DFT results

[rev-vdW-DF2] reaction 1/2 [CoCl2]2(g) + Si3H8(g) → CoSi2(s) + SiCl2(g) + 4 H2(g) (remark: this method missed its lab check, putting depositions too far uphill): electronic reaction energy = -2.87 eV, reaction free energy with each gas at 1 bar (200 °C) = -4.65 eV, reaction free energy with each gas at 1 bar (300 °C) = -4.97 eV, reaction free energy with each gas at 1 bar (400 °C) = -5.30 eV
[transition-state theory on optB88-vdW//r²SCAN+rVV10] amorphous SiO2 with 4.1×10¹⁴ OH/cm², reaction O-H* + Ru(acac)2(CO)2 → O-Ru(acac)(CO)2* + Hacac (Ru(acac)2(CO)2 = bis(acetylacetonato)dicarbonylruthenium) at a full inhibitor layer of (dimethylamino)trimethylsilane (bound by SiMe3(NMe2) + H* → SiC3H9* + C2H7N; 2.8 per nm²), less one molecule per cell,, supercell area 1.45 nm², p_gas = 10 Pa (remark: not checked against measurements; crowded by its periodic images; from a constrained structure, not a true saddle; one patch of a glass that a learned potential made; the slab has a lower form; the top may be a constrained point on the way into the layer; with estimated vibrations): log10 of the net rate per site in s⁻¹, ignoring competing reactions (150 °C) = -10.3, log10 of the net rate per site in s⁻¹, ignoring competing reactions (250 °C) = -9.1, log10 of the net rate per site in s⁻¹, ignoring competing reactions (350 °C) = -8.2
[HSE06 hybrid DFT] monoclinic HfO2 in No. 14, Cu substitutional on Hf, charge -1, spin 1, about C1 symmetry, nucleus: O with 1 Cu at 1.95 Å and 2 Hf at 2.05 to 2.06 Å, 1.95 Å from the atom with the most spin (remark: the ground state is unsure): principal ¹⁷O hyperfine value (smallest in size) = -4.46 MHz, principal ¹⁷O hyperfine value (middle in size) = -5.44 MHz, principal ¹⁷O hyperfine value (largest in size) = -79.6 MHz, core-polarization part of the isotropic ¹⁷O hyperfine coupling = 20.8 MHz
[PBE0-D3(BJ)//ωB97X-D3(BJ)] electron-induced heterolytic cleavage NbCl5(AsH3) → NbCl4(AsH3)⁺ + Cl⁻ in the gas phase (remark: not checked against measurements): thermochemical threshold energy at 0 K = 6.81 eV